Formula  Symmetry  System  Functional  Remark  Calculated width of the largest electronic gap close to EF [eV]
Cs2SbOF5  I4mm  neutral F vacancy (3-fold site), 36-atom cell  HSE  doubtful  2.337